First-principles data

We ran r2SCAN ΔSCF on r2SCAN+rVV10 geometries on an Al atom (bonded to C and 2 Cl, and to O of the surface) of intact adsorbed AlMeCl2 on a-Al₂O₃ with OH coverage of 7.2 nm⁻² (0.90 nm⁻² coverage) (remark: its lab check passed, but had no case like this; one small patch, and a learned potential made the glass; the surface is metastable, as it has a lower form) and found that its core-level Al 2p3/2 binding-energy shift (relative to the substrate's own line) is 0.35 eV, its initial-state part of the Al 2p3/2 shift (relative to the substrate's own line) is 0.21 eV and its final-state (screening) part of the Al 2p3/2 shift (relative to the substrate's own line) is 0.14 eV.
We ran RPBE ΔSCF on r2SCAN+rVV10 geometries on a surface Al atom (bonded to 6 Ni and 4 Al, and to Ni of the adsorbate; level with the adsorbate-free surface's top heavy atom) beside reacted Ni(CO)4 (split into C3NiO3 (on Al and Ni) and CO (on Ni)) on clean (110) surface of NiAl (1.08 nm⁻² coverage) (remark: its lab check passed, but had no case like this; other products may be lower) and found that its core-level Al 2p3/2 binding-energy shift (relative to the substrate's own line) is 0.01 eV.
When a surface Al atom (bonded to 6 Ru and 2 Al, and to F of the adsorbate; 0.2 Å above the adsorbate-free surface's top heavy atom; one of 2 alike) beside intact adsorbed TiF4 on bare RuAl(110) (coverage 1.00 per nm²) is calculated with RPBE ΔSCF on r2SCAN+rVV10 geometries (remark: its lab check passed, but had no case like this), the core-level Al 2p3/2 binding-energy shift (relative to the substrate's own line) is 0.72 eV.
We ran PBEsol ΔSCF on r2SCAN+rVV10 geometries on an Al atom (in AlCl2; bonded to 2 Cl, and to 2 N of the surface) of the adsorbed product of the step N-H* + AlCl3 → N-AlCl2* + HCl on AlN (101̄0) face with all top aluminum sites singly occupied by NH₂ and all top nitrogen sites singly occupied by hydrogen (1.08 nm⁻² coverage) (remark: its lab check passed, but had no case like this; the product may have lower forms) and found that its core-level Al 2p3/2 binding-energy shift (relative to the substrate's own line) is 1.39 eV.